Calculated properties

Task: estimate the TASK on r2SCAN geometries result for rutile GeO2 (P42/mnm) containing 1.5×10²¹ cm⁻³ substitutional Zr on Ge sites (4.17% site fraction) (periodic dopants in the neutral charge state, lattice vectors of the r2SCAN-relaxed undoped host, spin-orbit effects omitted) (remark: not checked against measurements).
Answer: mean energy of the Zr d level in the conduction band (above the valence band edge) 5.73 eV, bottom of the Zr d level in the conduction band (above the valence band edge) 5.03 eV, top of the Zr d level in the conduction band (above the valence band edge) 6.31 eV, filling of the Zr d level in the conduction band 0.0 % and share on Zr of the Zr d level in the conduction band 64 %